{"formula": "triclinic CuAgCdGeSe2Te2", "sg": "P1", "xc": "PET-MAD-S 1.6+D3(BJ) (machine-learned potential)", "energy of mixing from Ag2CdGeSe2Te2 and Cu2CdGeSe2Te2 in the C2 structure [meV/atom]": -0.286}
{"formula": "triclinic CuAg3Cd2Ge2Se4Te4", "sg": "P1", "xc": "PBEsol", "energy of mixing from Ag2CdGeSe2Te2 and Cu2CdGeSe2Te2 in the C2 structure [meV/atom]": 2.263}